Pt2ZnSn4 in No. 166 was studied in PET-OMAD-S (machine-learned potential), where its bulk elastic modulus equals 91 GPa.